Calculated properties

According to PBEsol, Ti<sub>2</sub>MnFePt<sub>2</sub>Al<sub>2</sub> in P-4m2, tetragonal has a net magnetization of 0.1 μB/atom. At the LAK level, La6C2SnSb in Fm-3m shows an electronic DOS in a window of about ±0.2 eV centered on the Fermi energy of 0.614 states/eV per atom. At the AM05 level, RbCN<sub>5</sub>O<sub>2</sub> in Cc, monoclinic shows a computed lowest direct bandgap of 2.832 eV. At the PBE level, Y<sub>2</sub>CoPdSi<sub>2</sub> in Pmmn, orthorhombic shows a net magnetization of 0.0 μB/atom.